TPSS run on YLu2AlN in P4/mmm finished: mean density of states in a window of roughly ±0.4 eV centred on EF = 0.407 states/eV per atom